gamma-MoBi₂O₆ by r²SCAN+rVV10 => total IR intensity per unit volume between 770 and 1250 cm⁻¹ 3.88 km/mol per Å³